| compound | space group | case | method | remark | result |
|---|---|---|---|---|---|
| Ag2U3S8 | C2/m, No. 12 | - | r2SCAN+rVV10 shifted to the HSE06 gap | - | refractive index at long wavelengths 3.77; electronic permittivity 15.6; refractive index at 589 nm 3.21; birefringence at long wavelengths 2.607; birefringence at 589 nm 0.410; onset of direct absorption at 1 per μm 0.42 eV |
| Ti3Pd2In3 | Immm | - | r²SCAN | - | Curie Weiss temperature 129 K |
| Cs2KHgCl5 | Cmc21, No. 36 | - | r2SCAN+rVV10 | - | field gradient Vzz (Hg) 6.87 ×10²¹ V/m²; field gradient's asymmetry (Hg) 0.08 |
| SrIr2Ga3 | Cmcm, No. 63 | - | r²SCAN | - | quadrupole coupling size (Ir) 426 MHz; highest NQR line (Ir) 213 MHz |
| CrPd2Pt | P4/mmm, No. 123 | - | r²SCAN | - | field gradient Vzz (Cr) 0.02 ×10²¹ V/m²; field gradient Vzz (Pt) -6.45 ×10²¹ V/m² |
| I-42d SiO2(100) on R-3c RhF3(10-14) | - | - | r2SCAN+rVV10 | - | work of separation 2.08 J/m² |
| BaPtIO6 | P312, No. 149 | - | r²SCAN | - | hole mass (in the ab plane) 18 m_e; hole mass (along c) 39 m_e |
| orthorhombic Sr2Si | Pnma, No. 62 | - | r2SCAN + spin-orbit coupling | The undoped crystal's own electrons and holes change the coefficient by 10 μV/K or more up to 10¹⁸ per cm³ at 600 K and up to 10¹⁹ at 900 K, and the second set's often at heavier doping and lower temperature too. Those values, of which some even have their sign reversed, hang on the gap, and on giving electrons and holes the same relaxation time. r2SCAN usually makes a gap too narrow | undoped conductivity over relaxation time (300 K) 1.1e-05 ×10¹⁸ per Ω m s |
| Mg2RhSi | P63/mmc, No. 194 | - | r²SCAN | - | daylight through a 10 nm film 27 % |
| KHgSbSe3 | P21/m | - | r2SCAN+rVV10 | - | field gradient Vzz (Hg) 15.2 ×10²¹ V/m²; field gradient's asymmetry (Hg) 0.24 |
| Cs3(B12H12)Br | R-3m, No. 166 | calculated at 300 K | r²SCAN | - | lattice thermal conductivity 0.55 W/(m K); isotopically pure lattice thermal conductivity 0.56 W/(m K); lattice thermal conductivity in 100 nm grains 0.48 W/(m K); lattice thermal diffusivity 0.42 mm²/s |
| Ba6IrAg3 | P21/c, No. 14 | 193Ir Mössbauer spectrum | r²SCAN | - | quadrupole splitting (Ir) -0.36 mm/s; field gradient Vzz (Ir) -2.17 ×10²¹ V/m²; field gradient's asymmetry (Ir) 0.64 |
| Nb2RuAu | P4/mmm | - | r²SCAN | - | field gradient Vzz (Au) -8.99 ×10²¹ V/m²; field gradient's asymmetry (Au) 0.00; quadrupole coupling size (Au) 119 MHz; highest NQR line (Au) 59.5 MHz |
| Ba2SrGa | Cmcm, No. 63 | - | r2SCAN+rVV10 | - | field gradient Vzz (Ba) -3.31 ×10²¹ V/m²; field gradient's asymmetry (Ba) 0.09; quadrupole coupling size (Ba) 18.9 MHz; highest NQR line (Ba) 9.46 MHz; field gradient Vzz (Sr) 6.75 ×10²¹ V/m²; field gradient's asymmetry (Sr) 0.01 |
| Ba6IrPt2 | R-3, No. 148 | 193Ir Mössbauer spectrum | r²SCAN | - | quadrupole splitting (Ir) -0.44 mm/s; field gradient Vzz (Ir) -2.83 ×10²¹ V/m²; field gradient's asymmetry (Ir) 0.00 |
| Nb4MnPt5 | P4/mmm, No. 123 | - | r2SCAN + spin-orbit coupling | - | orbital moments (spins along c, Mn) 0.023 μB; orbital moments (spins along a, Mn) 0.022 μB |